{"formula": "RbMnCrS2", "sg": "I-4m2", "xc": "r2SCAN meta-GGA", "density ρ [g/cm³]": 3.83, "energy relative to competing phases [meV per atom]": 16, "cohesive energy (E_coh) [eV/atom]": 3.77}
{"formula": "NiPrSrO4", "sg": "Cmmm, no. 65", "xc": "r2SCAN meta-GGA", "density ρ [g/cm³]": 6.52, "energy relative to competing phases [meV per atom]": -37}
{"formula": "CrO2", "sg": "Cmcm", "xc": "r2SCAN+U", "density ρ [g/cm³]": 4.17, "energy relative to competing phases [meV per atom]": 119, "lab value": "CrO2 (P42/mnm): density = 4.9 g/cm³"}
{"formula": "Ta3TeI4Br3", "sg": "P3m1, no. 156", "xc": "r2SCAN+rVV10", "density ρ [g/cm³]": 7.12, "energy relative to competing phases [meV per atom]": -8, "cohesive energy (E_coh) [eV/atom]": 4.17}
{"formula": "ScCrN2", "sg": "C2/m", "xc": "r2SCAN+rVV10", "density ρ [g/cm³]": 5.19, "energy relative to competing phases [meV per atom]": 30, "cohesive energy (E_coh) [eV/atom]": 5.97}
{"formula": "La2Ge2Bi", "sg": "P4/mbm", "xc": "r2SCAN meta-GGA", "density ρ [g/cm³]": 7.63, "energy relative to competing phases [meV per atom]": 104, "cohesive energy (E_coh) [eV/atom]": 4.46, "D(E_F) [per eV per atom]": 0.46}
{"formula": "Ni5Si2Te8", "sg": "R-3m, no. 166", "xc": "r2SCAN+rVV10", "density ρ [g/cm³]": 7.29, "energy relative to competing phases [meV per atom]": 23, "cohesive energy (E_coh) [eV/atom]": 3.87, "D(E_F) [per eV per atom]": 0.48}
{"formula": "MnNi3O4", "sg": "Pm-3m, no. 221", "xc": "r2SCAN+U", "density ρ [g/cm³]": 6.37, "energy relative to competing phases [meV per atom]": 41}
{"formula": "LiH5TeO6", "sg": "P1, no. 1", "xc": "r2SCAN+rVV10", "density ρ [g/cm³]": 3.77, "energy relative to competing phases [meV per atom]": 13, "cohesive energy (E_coh) [eV/atom]": 3.77}
{"formula": "4H-CrBaO3", "sg": "P63/mmc, no. 194", "xc": "r2SCAN+U", "density ρ [g/cm³]": 6.14, "energy relative to competing phases [meV per atom]": 60, "D(E_F) [per eV per atom]": 0.60}
{"formula": "Hg3Pb4Br10", "sg": "I422, no. 97", "xc": "r2SCAN+rVV10", "density ρ [g/cm³]": 6.86, "energy relative to competing phases [meV per atom]": 71, "cohesive energy (E_coh) [eV/atom]": 2.52}
{"formula": "AlNaS2", "sg": "R-3m, no. 166", "xc": "r2SCAN meta-GGA", "density ρ [g/cm³]": 2.65, "energy relative to competing phases [meV per atom]": 41, "cohesive energy (E_coh) [eV/atom]": 4.02}